Computed values

crystal & space group & theory & mean P–neighbor distance (3 nearest neighbors) [Å] & mean Bi–neighbor distance (3 nearest neighbors) [Å] \\
\hline
AsBi$_{4}$P & Cm & r2SCAN+D3(BJ) & 2.692 & 2.879 \\